Simulation summary

Q: What does rev-vdW-DF2 give for Zn_Sn in free-standing monolayer SnO (remark: not checked against measurements)?
A: The formation energy when neutral (from hcp Zn and α-Sn) is 0.42 eV.